Calculated properties

Q: What does RPBE on rescaled r2SCAN geometries give for interstitial He in W (space group Pm-3n) (alternative low-energy site, He coordinated by 4 W, 1.61 Å from the nearest ideal W position) (remark: not checked against measurements)?
A: The energy relative to the most stable r2SCAN site (He with 4 W neighbors) excluding zero-point energy is 0.08 eV.

Q: What does r2SCAN+rVV10 on rescaled r2SCAN geometries give for interstitial C in TiAlN2 (space group I41/amd) (another low site, C takes a site of N and pushes that atom out, C next to 3 Al and 3 Ti, host N displaced off the lattice sites, 0.04 Å from the nearest ideal N site) (remark: not checked against measurements)?
A: The energy relative to r2SCAN's most stable site (C next to 1 N, host N displaced off the lattice sites), without zero-point energy is 0.09 eV.

Task: estimate the r²SCAN result for interstitial P in Mo3Si (space group Pm-3n) (alternative low-energy site, P coordinated by 5 Mo and 2 Si, 1.22 Å from the nearest ideal Mo position, with host Mo displaced off-lattice) (remark: not checked against measurements).
Answer: site energy relative to the r2SCAN minimum, P surrounded by 1 Si and 3 Mo with displaced host Si, ZPE-uncorrected 0.12 eV

Q: What does RPBE on rescaled r2SCAN geometries give for interstitial Cl in ZrSi2 (space group Cmcm) (competing low-energy geometry, Cl_Si plus the kicked-out Si in an off-lattice position, Cl coordination: 2 Zr + 7 Si, d(Cl–nearest ideal Si site) = 0.58 Å) (remark: not checked against measurements)?
A: The E − E_ref (no ZPE, ref. = most stable site in r2SCAN, with Cl adjacent to 2 Zr + 7 Si and host Si moved off-lattice) is 0.04 eV.

Q: What does r²SCAN give for interstitial S in MoN (space group Pnma) (competing low-energy geometry, S_N plus the kicked-out N in an off-lattice position, S coordination: 6 Mo + 6 N, d(S–nearest ideal N site) = 0.06 Å) (remark: not checked against measurements; the small cell strains the interstitial, raising its energy)?
A: The E − E_ref (no ZPE, ref. = most stable site in r2SCAN, with S adjacent to 6 Mo + 7 N and host N moved off-lattice) is 0.03 eV.

Q: What does r²SCAN give for interstitial H in NiSi2 (space group Fm-3m) (another low site, H next to 1 Ni, 1.57 Å from the nearest ideal Ni site) (remark: not checked against measurements)?
A: The energy relative to the most stable r2SCAN site (H with 8 Si and 6 Ni neighbors) excluding zero-point energy is 0.19 eV.

Q: What does RPBE on rescaled r2SCAN geometries give for interstitial C in IrO2 (space group P42/mnm) (metastable kick-out configuration, C on an O site with that O pushed out, coordinated by 1 O, O relaxed off-lattice, 0.46 Å from nearest ideal O site) (remark: not checked against measurements)?
A: The energy relative to r2SCAN's most stable site (C next to 1 O, host O displaced off the lattice sites), without zero-point energy is 0.27 eV.

Q: What does r²SCAN give for interstitial C in Ta2N (space group P-31m) (another low site, C next to 6 Ta, host N displaced off the lattice sites, 2.14 Å from the nearest ideal Ta site) (remark: not checked against measurements; the lowest interstitial has a host atom off its site, which may take a high barrier to reach)?
A: The energy relative to r2SCAN's most stable site (C next to 6 Ta, host N displaced off the lattice sites), without zero-point energy is 0.07 eV.

Task: estimate the r²SCAN result for interstitial N in W2C (space group P-31m) (another low site, N next to 6 W and 1 C, host C displaced off the lattice sites, 2.02 Å from the nearest ideal W site) (remark: not checked against measurements; the lowest interstitial has a host atom off its site, which may take a high barrier to reach).
Answer: energy relative to r2SCAN's most stable site (N next to 6 W, host C displaced off the lattice sites), without zero-point energy 0.04 eV

Q: What does r²SCAN give for interstitial S in Pt (space group Fm-3m) (alternative low-energy site, S coordinated by 6 Pt, 1.97 Å from the nearest ideal Pt position) (remark: not checked against measurements; run without spin, though r2SCAN would give the crystal moments; the small cell strains the interstitial, raising its energy)?
A: The energy relative to the most stable r2SCAN site (S with 4 Pt neighbors) excluding zero-point energy is 0.13 eV.